Simulation summary

Compound	Symmetry	Case	Method	Calculated smallest direct gap [eV]
NaNbO2S	P4/mmm	at 20 GPa	DFT (LDA)	0.777